Computed values

r²SCAN predicts that an N dangling bond (backed by two Si) near the interface of Si3N4 on Si(001) (3.3 Å into the amorphous Si3N4 from interface 1, total charge 0, reaction: N-H + H′2 → N-H′ + HH′) (remark: one path at one site in one model; not checked against measurements) has an E_IS − [E(neutral passivated site) + E(H2, gas)] of 0.48 eV, a transition-state energy relative to the isolated neutral passivated site and gas-phase H2 of 3.40 eV and an E_final − [E(isolated neutral passivated site) + E(H2, gas)] of 0.19 eV.
r2SCAN+rVV10 gives a Ga dangling bond (backed by three N) near the interface of Si3N4 on the polar faces of Al0.25Ga0.75N (0.6 Å into the Al0.25Ga0.75N from interface 1, the metal face, (0001), of Al0.25Ga0.75N against Si3N4, total charge 0, reaction: Ga-H + H′2 → Ga-H′ + HH′) (remark: one path at one site in one model; the bonds that change differ from those named; not checked against measurements) an E_IS − [E(neutral passivated site) + E(H2, gas)] of 0.67 eV, a transition-state energy relative to the isolated neutral passivated site and gas-phase H2 of 1.64 eV and an E_final − [E(isolated neutral passivated site) + E(H2, gas)] of 0.67 eV.
HSE06+D3(BJ) predicts that a near-interface O dangling bond bonded to three Hf for a-HfO2 on 1L-MoS2 (1.8 Å into the amorphous HfO2 from interface 1, total charge 0, reaction: O-H + H′2 → O-H′ + HH′) (remark: one path at one site in one model; not checked against measurements) has an E_IS − [E(neutral passivated site) + E(H2, gas)] of 0.10 eV, a transition-state energy relative to the isolated neutral passivated site and gas-phase H2 of 0.98 eV and an E_final − [E(isolated neutral passivated site) + E(H2, gas)] of 0.19 eV.
r2SCAN+rVV10 predicts that a Si dangling bond (backed by two C and one N) near the interface of nitrided SiO2 on 4H-SiC(11-20) (0.6 Å into the 4H-SiC from interface 2, total charge 0, reaction: Si-H + H′2 → Si-H′ + HH′) (remark: one path at one site in one model; the same calculation in HSE06 missed its lab check) has an E_IS − [E(neutral passivated site) + E(H2, gas)] of 0.59 eV, a transition-state energy relative to the isolated neutral passivated site and gas-phase H2 of 2.63 eV and an E_final − [E(isolated neutral passivated site) + E(H2, gas)] of 0.02 eV.
HISS predicts that a Si dangling bond (backed by three Si, a model of the Pb1 centre) near the interface of Si4O5N2 on Si(001) (1.0 Å into the Si from interface 2, total charge 0, reaction: Si-H + H′2 → Si-H′ + HH′) (remark: one path at one site in one model; the same calculation in HSE06 missed its lab check) has an E_IS − [E(neutral passivated site) + E(H2, gas)] of 0.44 eV, a transition-state energy relative to the isolated neutral passivated site and gas-phase H2 of 4.05 eV and an E_final − [E(isolated neutral passivated site) + E(H2, gas)] of 0.44 eV.
r2SCAN+rVV10 predicts that a Ga dangling bond with two As and one O back-bond near the Al2O3/Ga-terminated GaAs(001) interface (0.8 Å into the GaAs from interface 1, the upper cation-terminated (001) face of GaAs against Al2O3, total charge 0, reaction: Ga-H + H′2 → Ga-H′ + HH′) (remark: one path at one site in one model; the start was held apart, and is no minimum; not checked against measurements) has an E_IS − [E(neutral passivated site) + E(H2, gas)] of 1.57 eV.
HISS gives a threefold-coordinated Si with two O and one Si neighbours and an unpaired dangling bond, near the SiO2/Si(001) interface (model 2) (0.9 Å into the amorphous SiO2 from interface 1, total charge 0, reaction: Si-H + H′2 → Si-H′ + HH′) (remark: one path at one site in one model; the same calculation in HSE06 missed its lab check) an E_IS − [E(neutral passivated site) + E(H2, gas)] of 0.09 eV, a transition-state energy relative to the isolated neutral passivated site and gas-phase H2 of 2.54 eV and an E_final − [E(isolated neutral passivated site) + E(H2, gas)] of 0.00 eV.
HISS predicts that trivalent Si center back-bonded to two N atoms and one O atom near the Si(001)/Si2N2O interface (3.5 Å into the amorphous Si2N2O from interface 1, total charge 0, reaction: Si-H + H′2 → Si-H′ + HH′) (remark: one path at one site in one model; not checked against measurements) has an E_IS − [E(neutral passivated site) + E(H2, gas)] of 0.77 eV, a transition-state energy relative to the isolated neutral passivated site and gas-phase H2 of 2.96 eV and an E_final − [E(isolated neutral passivated site) + E(H2, gas)] of 0.21 eV.
HSE06 gives a three-Ga-backed N dangling-bond trap near the Al2O3-on-GaN(0001) interface (1.1 Å into the GaN from interface 2, the N face, (000-1), of GaN against Al2O3, total charge 0, reaction: N-H + H′2 → N-H′ + HH′) (remark: one path at one site in one model; not checked against measurements) an E_IS − [E(neutral passivated site) + E(H2, gas)] of 1.00 eV, a transition-state energy relative to the isolated neutral passivated site and gas-phase H2 of 2.87 eV and an E_final − [E(isolated neutral passivated site) + E(H2, gas)] of 1.00 eV.
RPBE gives threefold-coordinated Si atom bonded to two Si and one O, close to the Al2O3/Si(001) interface (0.6 Å into the Si from interface 1, the upper (001) face of Si against Al2O3, total charge 0, reaction: Si-H + H′2 → Si-H′ + HH′) (remark: one path at one site in one model; the same calculation in HSE06 missed its lab check) an E_IS − [E(neutral passivated site) + E(H2, gas)] of 0.48 eV, a transition-state energy relative to the isolated neutral passivated site and gas-phase H2 of 2.45 eV and an E_final − [E(isolated neutral passivated site) + E(H2, gas)] of 0.48 eV.
HISS gives an O dangling bond (backed by one Hf) near the interface of amorphous HfO2 on monolayer WSe2 (1.2 Å into the amorphous HfO2 from interface 1, total charge 0, reaction: O-H + H′2 → O-H′ + HH′) (remark: one path at one site in one model; not checked against measurements) an E_IS − [E(neutral passivated site) + E(H2, gas)] of 0.00 eV and an E_final − [E(isolated neutral passivated site) + E(H2, gas)] of 0.00 eV.